Simulation summary

Ge(100)-p(2×2) (clean, buckled dimers), surface Ge atom (bonded to 3 Ge, and to Cl of the adsorbate; 0.6 Å below the adsorbate-free surface's top heavy atom; one of 2 alike) beside the adsorbed product of the step TiCl4 → TiCl3* + Cl*, areal coverage of 0.78 per square nanometer; PBEsol ΔSCF on r2SCAN+rVV10 geometries (remark: its lab check passed, but had no case like this; a 3p hole stands in for the 3d one; the product may have lower forms); BE(Ge 3d5/2) relative to E_vac of the surface prior to adsorption (single-line experimental calibration): 34.18 eV; Ge 3d5/2 binding energy shift relative to the substrate peak: 0.36 eV